H14SiC4N2F6 (P-1) was studied in r2SCAN meta-GGA, where its electronic permittivity by r2SCAN equals 2.15.
Within r2SCAN meta-GGA, Cl5 La1 Sr1 (#15) is found to have an electronic permittivity by r2SCAN of 3.36.
Within r2SCAN meta-GGA, Bi3SbS6 (P21/m) is found to have an electronic permittivity by r2SCAN of 11.75.
Within r2SCAN meta-GGA, 2H β-GaSe is found to have an electronic permittivity by r2SCAN of 7.09. In the lab, it shows an electronic permittivity of 5.76 (hexagonal, along c).